Simulation summary

Formula & Symmetry & System & Theory & Result \\
\hline
glaserite-type K$_{3}$HoV$_{2}$O$_{8}$ & - & electron carriers & r2SCAN + SOC & S (300 K, doping 1e+18 cm⁻³) -604 uV/K; S (300 K, doping 1e+19 cm⁻³) -408 uV/K; S (300 K, doping 1e+20 cm⁻³) -224 uV/K; S (300 K, doping 1e+21 cm⁻³) -84 uV/K \\
Ca$_{2}$LaSbO$_{6}$ & Pc, #7 & - & r²SCAN & Froehlich coupling parameter of the electron polaron 2.54; electron-polaron binding energy E$_{b}$ 156 meV; e⁻ polaron eff. mass 1.0 m0; average energy of the polar longitudinal-optic modes 59 meV \\